gaseous W(CF3)F5, name: pentafluoro(trifluoromethyl)tungsten; binary-encounter-Bethe (BEB) theory on G0W0 levels//ωB97X-D3(BJ) (remark: not checked against measurements); 15 eV total electron ionisation (EI) cross-section 0.121 Å²; 20 eV total electron ionisation (EI) cross-section 1.63 Å²; 30 eV total electron ionisation (EI) cross-section 6.04 Å²; 50 eV total electron ionisation (EI) cross-section 11.0 Å²; 70 eV total electron ionisation (EI) cross-section 13.3 Å²; 100 eV total electron ionisation (EI) cross-section 14.5 Å²